GGA-PBEsol run on Al3Sc (Pm-3m), randomly placed Rh atoms on Al sites, 12.0 per 100 lattice sites, or 16% of the Al sites finished: minimum Rh–Rh nearest-neighbor distance = 2.86 Å, d_min(Rh–Sc) = 2.65 Å, d_min(Rh–Al) = 2.58 Å, minimum Sc–Sc nearest-neighbor distance = 3.68 Å, d_min(Sc–Al) = 2.74 Å, minimum Al–Al nearest-neighbor distance = 2.68 Å
HISS run on monoclinic HfO₂, Ca–H defect pair (Ca_Hf–Hᵢ), total magnetization (μB): 1 for q = -2, 0 for q = -3, metastable minimum for q = -2 (remark: one charge is never the lowest (negative U); the pair isn't bound at some charges; this method missed its lab check) finished: ε(3-/2-) − Ev = 3.62 eV, Ec − ε(3-/2-) = 2.95 eV
r2SCAN+rVV10 run on a shorted capacitor of wurtzite Al0.67Sc0.33N (0001) between Mo(110) electrodes, 8 cation planes thick, ordered alloy with zigzag chains of the rarer cation, bcc Mo strained to fit the film, abrupt single-domain model, with Ta in place of the metal of the electrode's first plane at its top interface, polarized away from the top interface, planes counted from the interface that the polarization points away from (remark: not checked against measurements) finished: layer-averaged cation Bader charge (cation layer 1) = 2.18 e, layer-averaged cation Bader charge (cation layer 2) = 2.22 e, layer-averaged cation Bader charge (cation layer 3) = 2.23 e, layer-averaged cation Bader charge (cation layer 4) = 2.22 e, layer-averaged cation Bader charge (cation layer 5) = 2.23 e, layer-averaged cation Bader charge (cation layer 6) = 2.22 e
HSE06-D3(BJ)//r2SCAN+rVV10 with a ωB97M-V cluster correction run on α-cristobalite SiO₂ cut along the (101) plane and hydroxylated to 4.9 Q³ Si–OH groups per nm², etch step (*NH)Si(CH3)3 + H2O(g) → *NH2 + Si(CH3)3(OH)(g) (H2O breaking the last Si-N back bond), in-plane cell area of 1.63 nm² (remark: not checked against measurements; a better way to the gas may need less) finished: desorption energy E_des of the volatile product = 0.67 eV